First-principles data

Task: estimate the LC-ωPBE-D3(BJ)/SMD//B3LYP-D4 result for GeH(OH)2-SiH3 + NH4⁺/F⁻ (aqueous Ge–Si cleavage, SiGe cluster model) (microsolvated by 3 additional H2O, c(preassociated etchant) = 1 mol/L, associative path) (remark: this method missed its lab check; ωB97M-V's barriers for Ge and SiGe are far above those from measured etch rates).
Answer: Gibbs energy barrier at 25 °C (largest rise from the reactants or any minimum reached first) 155.0 kJ/mol and log10 of the Eyring rate per bond in s⁻¹ (25 °C, 1 mol/L of preassociated etchant) -14.4

Task: estimate the LC-ωPBE result for a Ge dangling bond (backed by two Si and one Ge) near the interface of SiO2 on relaxed Si0.25Ge0.75(001) (0.9 Å into the Si0.25Ge0.75 from interface 1, total charge 0, reaction: Ge• + HF → Ge-F + H) (remark: one path at one site in one model; an end point may not be fully relaxed; not checked against measurements).
Answer: reaction energy from separated reactants to separated products 0.91 eV

Q: What does r2SCAN give for the complex formed by a Zr dopant on a Ga site and an Al dopant on a Ga site (Zr_{Ga}–Al_{Ga}) in β-Ga2O3 (space group C2/m, monoclinic) (charge +1, on the Ga site with 6 O at 1.94 to 2.07 Å, atom: O with 1 Ga at 1.87 Å, 1 Al at 1.91 Å and 1 Zr at 2.02 Å, 1.9 Å from the defect)?
A: The Bader charge of O (ground state) is -1.39 e and the change in the Bader charge of O (from the perfect crystal) is -0.09 e.

Q: What does BEEF-vdW on rev-vdW-DF2 geometries give for an ordered monolayer of the carboxylic acid C3H6O2 (R-COOH → RCOO* + ½ H2, R = ethyl) on adsorbate-free Ni(111) surface (4.81 molecules/nm², 1 per cell) (remark: not checked against measurements; uncertain by about 0.2 μB)?
A: The change in the ferromagnetic slab's spin moment on coating is 0.2 μB per molecule.

Task: estimate the r2SCAN+rVV10 result for one NH3 molecule in amorphous GeO2 (at one cell's bottleneck, centred 2.81 Å from the nearest atom of the undisturbed glass, closest contact H to O 2.24 Å) (remark: a learned potential made the glass; one of the path's saddles is unconfirmed, so the barrier may be too low; a lower path may be missing).
Answer: length of the hop over the barrier 2.2 Å, largest net move of an atom of the glass in the hop over the barrier 0.8 Å, barrier of that single hop from its shallower side (at coarser settings) 0.56 eV and barrier of that single hop from its deeper side (at coarser settings) 0.68 eV

Q: What does ωB97M-V/C-PCM//B3LYP-D4 give for the aqueous cleavage of the Ge-Si bond of Ge(OH)-Si at a corner of a ten-atom cage cut from silicon and capped with H, as on a (111) face, with Si elsewhere (a cluster model of SiGe) by HF2⁻ (direct mechanism with no adduct intermediate, 3 additional explicit waters, etchant concentration 1 mol/L) (remark: this method missed its lab check)?
A: The Gibbs energy of the reactant complex relative to the separated reactants (25 °C) is 25.1 kJ/mol, the Gibbs energy of the transition state relative to the separated reactants (Ge-F forms, Ge-Si breaks and 2 H transfers, 25 °C) is 153.7 kJ/mol and the Gibbs energy of the product complex relative to the separated reactants (25 °C) is 29.9 kJ/mol.

Task: estimate the transition-state theory on r2SCAN-D4//PBE0-D3(BJ) result for the gas-phase reaction Sr(C5Me5)2 + HF → Sr(C5Me5)F + C5Me5H (remark: not checked against measurements; the saddle lies below the separated products; the reactants first form a complex; the barrier from the reactants' complex may be much higher; at the collision or kT/h limit).
Answer: log10 of the rate per molecule in s⁻¹ under 100 Pa of the co-reactant (300 °C) 6.9

Q: What does HSE06-D3(BJ)//r2SCAN+rVV10 give for the etch step SOCl2(g) → 2 Cl (each on 1 W) + SO (on 1 O) (SOCl2 breaking its S-Cl bond) on bare monoclinic WO3(001) (1.08 nm² cell) (remark: not checked against measurements)?
A: The activation barrier (from the adsorbed state) is 0.93 eV, the transition-state energy (relative to the separated reactants) is 0.26 eV, the reverse barrier is 0.46 eV and the overall barrier (largest rise from any state to a later one) is 0.93 eV.

Q: What does r2SCAN+rVV10 with HSE06 band edges give for interstitial Ag in monoclinic As2Se3 (space group P21/c) (remark: a lower state may be missing)?
A: The highest stable charge is 1 e and the lowest stable charge is -1 e.

Q: What does ωB97M-V//ωB97X-D3(BJ) give for the gas-phase proton-transfer reaction WHF5 + H2 → WH2F4 + HF (remark: this method missed its lab check on activation energies)?
A: The activation enthalpy at 298 K (from separated reactants, singlet path) is 107.5 kJ/mol.

Task: estimate the r2SCAN on r2SCAN+rVV10 geometries result for reacted BH3 (turned into CH6B (with CH3 from the slab, on Si)) on α-cristobalite SiO2(101) slab terminated by 2.4 Me3SiO and 2.4 OH groups per nm² of surface (adsorbed at an areal density of 0.61/nm²) (remark: one of several forms of this termination; other products may be lower).
Answer: shift of the vacuum level by the adsorbate (relative to the adsorbate-free surface) -0.05 eV

Task: estimate the ωB97M-V/SMD//B3LYP-D4 result for the acetic-acid-assisted wet-etch step in which water cleaves the Si-O bond of Si(OSiH3)3-OH, a cluster representing SiO2 (with 3 extra explicit water molecules and 1 M etchant, via an associative route) (remark: this method missed its lab check).
Answer: Gibbs energy barrier at 25 °C (largest rise from the reactants or any minimum reached first) 73.0 kJ/mol, log10 of the Eyring rate per bond in s⁻¹ (25 °C, 1 mol/L of etchant) 0.0 and log10 of the second-order Eyring rate constant per bond in L mol⁻¹ s⁻¹ (25 °C, dilute limit) 0.0